DFT results

With r2SCAN+D4, we obtain for Sb2AsSe2 (C2/m, No. 12) a vacuum level difference across the freestanding monolayer of 0.00 eV. Calculations on BiGeTe3 (P-31m, No. 162) with vdW-DF-cx yield a vacuum level difference across the freestanding monolayer of 0.00 eV. With r2SCAN+rVV10, we obtain for SiTeS (P21/c) a vacuum level difference across the freestanding monolayer of 0.00 eV. With optB86b-vdW, we obtain for rhombohedral Bi2Te3 a vacuum level difference across the freestanding monolayer of 0.00 eV. Calculations on Bi2OS2 (P4/nmm) with r2SCAN+rVV10 yield a vacuum level difference across the freestanding monolayer of 0.00 eV. Calculations on monoclinic As2Se3 (P21/c, No. 14) with r2SCAN+D4 yield a vacuum level difference across the freestanding monolayer of 0.00 eV. Calculations on ZrSeS (P3m1, No. 156) with r2SCAN+D4 yield a vacuum level difference across the freestanding monolayer of 0.08 eV. With vdW-DF-cx, we obtain for Bi2MgTe4 (R-3m) a vacuum level difference across the freestanding monolayer of 0.00 eV.